1. Al8C3Ge3 (Cm): LDA E_f 0.13 eV atom⁻¹
2. WMoN2 (P63/mmc), neutral O interstitial, 32-atom cell: r²SCAN (remark: doubtful: the average over energy may be far from the value at the Fermi level itself, and can even change the other way) density of electronic states g(E) within roughly 0.4 eV on either side of the Fermi level 0.322 states/eV per atom